With r²SCAN, we obtain for CeIrGe (space group Pnma) a Drude plasma energy ħΩ_p of 2.42 eV, a v_F,rms of 1.89 ×10⁵ m/s, a λ × ρ_0 of 20.9 ×10⁻¹⁶ Ω m², a minimum plasma frequency of 2.20 eV, a maximum plasma frequency of 2.58 eV and a resistivity × MFP along the best axis of 19.1 ×10⁻¹⁶ Ω m².
Calculations on La2Au4InSn3 (space group P-4m2) with r²SCAN yield a DOS(E_F) of 0.35 per eV per atom.